Q: What does r2SCAN+rVV10 give for B3-type Al0.75Sc0.25N with cation-site occupancies of 2.08% Ca and 2.08% Zr (cell and ions relaxed to zero stress, single Al34Sc12ZrCaN48 SQS cell)?
A: The CN_eff(Zr) is 4.0, the average length of bonds to Zr is 2.061 angstrom, the CN_eff(N) is 3.8 and the average length of bonds to N is 1.942 angstrom.